First-principles data

crystal	space group	functional	result
orthorhombic AlZnPt2Sr2	Ibam	DFT (r2SCAN)	interband imaginary permittivity ε″ at 3 eV 9.0; interband imaginary permittivity ε″ at 5 eV 3.7
monoclinic ZnPt5	C2/m	DFT (r2SCAN)	interband imaginary permittivity ε″ at 3 eV 11; interband imaginary permittivity ε″ at 5 eV 5.4
orthorhombic AgGe2SbTe4	Fmm2	r²SCAN+rVV10	interband imaginary permittivity ε″ at 3 eV 16; interband imaginary permittivity ε″ at 5 eV 5.0
rhombohedral InMg3Sr2	R-3m	DFT (r2SCAN)	interband imaginary permittivity ε″ at 3 eV 6.6; interband imaginary permittivity ε″ at 5 eV 2.6
orthorhombic ZnPdTm	Pnma	DFT (r2SCAN)	interband imaginary permittivity ε″ at 0.5 eV 56; interband imaginary permittivity ε″ at 0.75 eV 45; interband imaginary permittivity ε″ at 1 eV 39; interband imaginary permittivity ε″ at 1.25 eV 34; interband imaginary permittivity ε″ at 1.5 eV 27; interband imaginary permittivity ε″ at 2 eV 16
tetragonal RuNiBaP2	I-4m2	DFT (r2SCAN)	interband imaginary permittivity ε″ at 3 eV 8.9; interband imaginary permittivity ε″ at 5 eV 7.1
orthorhombic AuPtSr	Imma	DFT (r2SCAN)	interband imaginary permittivity ε″ at 3 eV 9.5; interband imaginary permittivity ε″ at 5 eV 5.1
tetragonal ZnAuPd6	P4/mmm	DFT (r2SCAN)	interband imaginary permittivity ε″ at 3 eV 9.0; interband imaginary permittivity ε″ at 5 eV 5.2
tetragonal ordered Ta0.5Nb2.5Rh	P-4m2	DFT (r2SCAN)	interband imaginary permittivity ε″ at 0.5 eV 101; interband imaginary permittivity ε″ at 0.75 eV 80; interband imaginary permittivity ε″ at 1 eV 60; interband imaginary permittivity ε″ at 1.25 eV 54; interband imaginary permittivity ε″ at 1.5 eV 54; interband imaginary permittivity ε″ at 2 eV 36
Mg2IrP	Amm2	DFT (r2SCAN)	interband imaginary permittivity ε″ at 0.5 eV 9.9; interband imaginary permittivity ε″ at 0.75 eV 18; interband imaginary permittivity ε″ at 1 eV 21; interband imaginary permittivity ε″ at 1.25 eV 20; interband imaginary permittivity ε″ at 1.5 eV 25; interband imaginary permittivity ε″ at 2 eV 15
orthorhombic Zn2CuMgSr	Imm2	DFT (r2SCAN)	interband imaginary permittivity ε″ at 0.5 eV 85; interband imaginary permittivity ε″ at 0.75 eV 42; interband imaginary permittivity ε″ at 1 eV 27; interband imaginary permittivity ε″ at 1.25 eV 21; interband imaginary permittivity ε″ at 1.5 eV 23; interband imaginary permittivity ε″ at 2 eV 6.0
rhombohedral Y8GeTe3S3	R-3m	r²SCAN+rVV10	interband imaginary permittivity ε″ at 3 eV 6.1; interband imaginary permittivity ε″ at 5 eV 6.2
tetragonal InAuMg2Ba	I4mm	DFT (r2SCAN)	interband imaginary permittivity ε″ at 0.5 eV 56; interband imaginary permittivity ε″ at 0.75 eV 37; interband imaginary permittivity ε″ at 1 eV 28; interband imaginary permittivity ε″ at 1.25 eV 19; interband imaginary permittivity ε″ at 1.5 eV 16; interband imaginary permittivity ε″ at 2 eV 15
HfTa2Nb	Immm	DFT (r2SCAN)	interband imaginary permittivity ε″ at 0.5 eV 88; interband imaginary permittivity ε″ at 0.75 eV 49; interband imaginary permittivity ε″ at 1 eV 38; interband imaginary permittivity ε″ at 1.25 eV 33; interband imaginary permittivity ε″ at 1.5 eV 19; interband imaginary permittivity ε″ at 2 eV 9.0
cubic BiPtSb	P2_13	DFT (r2SCAN)	interband imaginary permittivity ε″ at 0.5 eV 43; interband imaginary permittivity ε″ at 0.75 eV 37; interband imaginary permittivity ε″ at 1 eV 26; interband imaginary permittivity ε″ at 1.25 eV 37; interband imaginary permittivity ε″ at 1.5 eV 37; interband imaginary permittivity ε″ at 2 eV 35
L12 GaPt3	-	DFT (r2SCAN)	interband imaginary permittivity ε″ at 0.5 eV 9.8; interband imaginary permittivity ε″ at 0.75 eV 18; interband imaginary permittivity ε″ at 1 eV 26; interband imaginary permittivity ε″ at 1.25 eV 28; interband imaginary permittivity ε″ at 1.5 eV 28; interband imaginary permittivity ε″ at 2 eV 46
monoclinic InPd8Mg2	C2/m	DFT (r2SCAN)	interband imaginary permittivity ε″ at 0.5 eV 60; interband imaginary permittivity ε″ at 0.75 eV 49; interband imaginary permittivity ε″ at 1 eV 42; interband imaginary permittivity ε″ at 1.25 eV 30; interband imaginary permittivity ε″ at 1.5 eV 24; interband imaginary permittivity ε″ at 2 eV 18
tetragonal Ga2MnZr	P4/mmm	DFT (r2SCAN)	interband imaginary permittivity ε″ at 0.5 eV 49; interband imaginary permittivity ε″ at 0.75 eV 44; interband imaginary permittivity ε″ at 1 eV 43; interband imaginary permittivity ε″ at 1.25 eV 30; interband imaginary permittivity ε″ at 1.5 eV 26; interband imaginary permittivity ε″ at 2 eV 19
MgNiP	Pnma	DFT (r2SCAN)	interband imaginary permittivity ε″ at 3 eV 12; interband imaginary permittivity ε″ at 5 eV 9.0
monoclinic Zn2Cu2PtNi2	C2/m	DFT (r2SCAN)	interband imaginary permittivity ε″ at 3 eV 10; interband imaginary permittivity ε″ at 5 eV 6.8
orthorhombic TiNiSi	Pnma	DFT (r2SCAN)	interband imaginary permittivity ε″ at 0.5 eV 37; interband imaginary permittivity ε″ at 0.75 eV 49; interband imaginary permittivity ε″ at 1 eV 44; interband imaginary permittivity ε″ at 1.25 eV 36; interband imaginary permittivity ε″ at 1.5 eV 32; interband imaginary permittivity ε″ at 2 eV 24
trigonal Ni2LaCaAs2	P-3m1	DFT (r2SCAN)	interband imaginary permittivity ε″ at 3 eV 7.9; interband imaginary permittivity ε″ at 5 eV 6.7
orthorhombic In5Ag5Ba2	Amm2	DFT (r2SCAN)	interband imaginary permittivity ε″ at 0.5 eV 72; interband imaginary permittivity ε″ at 0.75 eV 47; interband imaginary permittivity ε″ at 1 eV 36; interband imaginary permittivity ε″ at 1.25 eV 34; interband imaginary permittivity ε″ at 1.5 eV 27; interband imaginary permittivity ε″ at 2 eV 19
orthorhombic IrRh5Ti2	Amm2	DFT (r2SCAN)	interband imaginary permittivity ε″ at 0.5 eV 57; interband imaginary permittivity ε″ at 0.75 eV 46; interband imaginary permittivity ε″ at 1 eV 39; interband imaginary permittivity ε″ at 1.25 eV 32; interband imaginary permittivity ε″ at 1.5 eV 36; interband imaginary permittivity ε″ at 2 eV 40
orthorhombic In5ZnHf6	Cmmm	DFT (r2SCAN)	interband imaginary permittivity ε″ at 0.5 eV 39; interband imaginary permittivity ε″ at 0.75 eV 29; interband imaginary permittivity ε″ at 1 eV 18; interband imaginary permittivity ε″ at 1.25 eV 15; interband imaginary permittivity ε″ at 1.5 eV 17; interband imaginary permittivity ε″ at 2 eV 16
tetragonal AlCuOSe	P4/nmm	DFT (r2SCAN)	interband imaginary permittivity ε″ at 0.5 eV 3.7; interband imaginary permittivity ε″ at 0.75 eV 3.4; interband imaginary permittivity ε″ at 1 eV 4.2; interband imaginary permittivity ε″ at 1.25 eV 5.1; interband imaginary permittivity ε″ at 1.5 eV 6.9; interband imaginary permittivity ε″ at 2 eV 9.1
tetragonal IrHfBa	P4/nmm	DFT (r2SCAN)	interband imaginary permittivity ε″ at 0.5 eV 26; interband imaginary permittivity ε″ at 0.75 eV 13; interband imaginary permittivity ε″ at 1 eV 14; interband imaginary permittivity ε″ at 1.25 eV 21; interband imaginary permittivity ε″ at 1.5 eV 21; interband imaginary permittivity ε″ at 2 eV 18
tetragonal SnZn3Pt4Ba2	P-4m2	DFT (r2SCAN)	interband imaginary permittivity ε″ at 3 eV 9.7; interband imaginary permittivity ε″ at 5 eV 5.1
tetragonal Zn3AuPd4	P4/mmm	DFT (r2SCAN)	interband imaginary permittivity ε″ at 0.5 eV 32; interband imaginary permittivity ε″ at 0.75 eV 29; interband imaginary permittivity ε″ at 1 eV 21; interband imaginary permittivity ε″ at 1.25 eV 21; interband imaginary permittivity ε″ at 1.5 eV 18; interband imaginary permittivity ε″ at 2 eV 15
tetragonal Bi4AuRh	P4/mmm	r²SCAN+rVV10	interband imaginary permittivity ε″ at 0.5 eV 87; interband imaginary permittivity ε″ at 0.75 eV 70; interband imaginary permittivity ε″ at 1 eV 30; interband imaginary permittivity ε″ at 1.25 eV 28; interband imaginary permittivity ε″ at 1.5 eV 23; interband imaginary permittivity ε″ at 2 eV 24
orthorhombic Rh3Ho2Ge5	Ibam	DFT (r2SCAN)	interband imaginary permittivity ε″ at 3 eV 14; interband imaginary permittivity ε″ at 5 eV 9.9
rhombohedral graphite (C)	-	r²SCAN+rVV10	interband imaginary permittivity ε″ at 3 eV 5.3; interband imaginary permittivity ε″ at 5 eV 3.6